Within DFT (r2SCAN), triclinic F8 Pt1 Ru1 in P-1, triclinic is found to have an E_form of -1.6 eV per atom.